DFT results

TiSi₂ in Fddd, freestanding 1.24 nm (010) film, shortest axis: a, longest axis: c, atomic layers: 18, termination: Si on both faces (cut 0.72 Å above the next Ti layer), top-face adsorbate: ordered F, coverage: 4.9 atoms/nm², temperature: 300 K, transport direction: [100] | DFT-r2SCAN (remark: not checked against measurements) | ballistic conductance per unit width for a Fermi level shift of -0.2 eV: 8.12 G₀/nm | ballistic conductance per unit width for a Fermi level shift of -0.1 eV: 7.89 G₀/nm | ballistic conductance per unit width for a Fermi level shift of +0.1 eV: 6.17 G₀/nm | ballistic conductance per unit width for a Fermi level shift of +0.2 eV: 5.64 G₀/nm
amorphous ternary oxide containing gallium and zinc in a mole ratio of 5 to 1, O atom (bonded to 3 Ga; 2.82 Å from the defect) at an O vacancy (charge 0; the missing O was bonded to 3 Ga; nearest metals Ga at 1.5 Å, Ga at 1.7 Å, Ga at 2.4 Å, Ga at 3.1 Å and Ga at 3.4 Å) | DFT-r2SCAN (remark: not checked against measurements; a learned potential made the glass; with the core hole its sign may differ) | initial-state O 1s core-level binding energy shift relative to the O average in the defect-free film: 0.75 eV | ΔEB(O 1s, initial state) with respect to the same site in the defect-free cell: 0.24 eV
HF₂⁻-induced splitting of GeH₂(SiH₃)-SiH₃ (SiGe model cluster) at its Ge–Si bond under aqueous conditions, no explicit water beyond the model, etchant concentration 1 mol·L⁻¹, secondary associative path (not the lowest found) | LC-ωPBE-D3(BJ)/SMD//B3LYP-D4 (remark: this method missed its lab check; with so few waters the barrier may be far off; ωB97M-V's barriers for Ge and SiGe are far above those from measured etch rates) | Δ‡G at 25 °C (greatest increase from the reactants or any preceding local minimum): 161.7 kJ mol⁻¹
EtOH adsorbed on GaAs(100)-(2×2), ending in As dimers with one H each, coverage 0.78 per nm², intact | HSE06-D3//r²SCAN+rVV10 (remark: not checked against measurements) | E_slab+ads − E_slab − E_ads,free: -0.49 eV